DFT results

ScHf2Zn9, (100) slab, about 8 Å thick (on the ordered crystal's own axes) | HISS | theoretical bandgap: 0.0 eV
trigonal Hf5TiC3N3 (P3m1, no. 156), point defect B_C (site 1 of 3), 1 in 9 | HSE06 | DOS within ~0.4 eV of E_F: 0.188 states/eV per atom
tetragonal Li2TlAsS4(100) (I-42m, no. 121), 13.2 Å film | r2SCAN+SOC | electron affinity: 4.3 eV
PtCu2 (P-3m1), (11-20) surface, 8.0 Å film | r2SCAN+SOC | workfunction: 4.7 eV
Sc8GaB18 (R-3m), far pair | BEEF-vdW | DOS within ~0.4 eV of E_F: 0.276 states/eV per atom
ZrTi4Ir (C2/m), Mo substituting for Ti (13-fold site), 1 in 24 | PET-MAD-S 1.6 (machine-learned potential) | substitution energy: -0.1 eV
HfZr2NbN4 (R-3m) | GGA-PBEsol | bulk modulus: 287 GPa
orthorhombic Sc2MnRh3 (Cmmm, no. 65) | HSE06 | DOS within ~0.2 eV of E_F: 0.256 states/eV per atom | spin polarization ratio near the Fermi energy: -6.22 % | highest spin magnetic moment among all atomic sites: 4.330 μ_B
monoclinic MgZn4SeTe4 (Cm, no. 8) | r²SCAN | volume per atom: 28 Å3/atom
tetragonal HfZr4Ag(110) (P4/mmm, no. 123), 6.6 Å film | HSE06 | workfunction: 3.8 eV
triclinic TlCrBF6 (P1, no. 1) | HSE06 | theoretical bandgap: 4.3 eV
monoclinic Sc4AuSe3(010) (P2/c, no. 13), 7.7 Å film | HLE17 | DOS within ~0.2 eV of E_F: 1.141 states/eV per atom
rhombohedral SrCuBi (R3m, no. 160) | HSE06 | DOS within ~0.2 eV of E_F: 0.066 states/eV per atom
monoclinic CuAgSi4P6 (Cm, no. 8) | SOGGA | speed of sound (shear waves, polycrystal): 3.609 km/s | Debye temperature from elastic wave velocities: 456.5 K
Cs2AsF5 (I4mm) | GGA-PBEsol | lowest optical-branch frequency at the BZ center (negative for an imaginary mode): 47.66 cm-1
monoclinic HfZrMo4O16 (C2, no. 5) | HSE03 | theoretical bandgap: 4.1 eV
monoclinic Pb4S3Se (P2_1/m, no. 11) | GGA-PBEsol | Debye temperature from elastic wave velocities: 224.4 K
orthorhombic RbAgO2 (Pmmm, no. 47), point defect N_O, 1 in 16 | GGA-PBEsol | cell spin magnetic moment: 1 μ_B | highest spin magnetic moment among all atomic sites: 0.680 μ_B
monoclinic Ba4Au3 (C2/m, no. 12) | MS-PBEl (remark: doubtful: it includes the strain energy of another functional's geometry) | heat of formation: -0.6 eV per atom
NbCo3, (0001) film, about 14 Å thick, with Cu for the outermost Co | r²SCAN | net magnetization: 0.2 μB/atom
rhombohedral Ca5Y3S8 (R-3m, no. 166) | TM | DOS within ~0.4 eV of E_F: 0.272 states/eV per atom
monoclinic LaYBiSc3O9 (Cm, no. 8) | LDA (remark: doubtful: it includes the strain energy of another functional's geometry) | E_mix (ref. LaY2Sc3O9 and LaBi2Sc3O9, both Cm): -3.409 meV/atom
orthorhombic lead tetroxide(100) (Pbam, no. 55), 17.0 Å film | HSE06 | theoretical bandgap: 2.2 eV [lab value: bulk Pb3O4 (P42/mbc): band gap = 2.1 eV (diffuse reflectance spectroscopy)]
NiAs-type titanium(II) sulfide, point defect C_S, 1 in 18 | LDA | DOS within ~0.4 eV of E_F: 0.665 states/eV per atom
TaWMo2C4 (P3m1), neutral C vacancy (next to 6 Mo), 32-atom cell, from the pure elements | GGA-PBEsol | formation enthalpy: 2.1 eV
hexagonal SrCaNI (P6_3mc, no. 186), point defect V_I^{0}, 32-atom cell | revTPSS (remark: doubtful: the moment doesn't fit the electron count, so bands are partly filled on this k-mesh) | cell spin magnetic moment: 0.900 μ_B | highest spin magnetic moment among all atomic sites: 0.018 μ_B
tetragonal YCuP (I4_1md, no. 109) | r²SCAN | theoretical bandgap: 0.0 eV
Zr3Pd5 (P4/mmm), (110) surface, 9.7 Å film | HSE06 | workfunction: 4.0 eV
Ta5Si3 (Fmmm), Bi substituting for Si (9-fold site), 1 in 12 | r2SCAN+rVV10 | substitution energy: 5.2 eV
monoclinic Y4Ni2SiGe3 (Cm, no. 8) | rVV10 (remark: doubtful: it includes the strain energy of another functional's geometry) | heat of formation: -0.7 eV per atom
monoclinic Pb4SnSSe4(010) (C2/m, no. 12), 8.5 Å film | HISS (remark: doubtful: it includes the strain energy of another functional's geometry) | surface energy: 0.2 J m⁻²
CuCoNiO4 (Imma), neutral Ni-on-Co antisite, 28-atom cell | r2SCAN+rVV10 | cell spin magnetic moment: 1 μ_B | highest spin magnetic moment among all atomic sites: 0.738 μ_B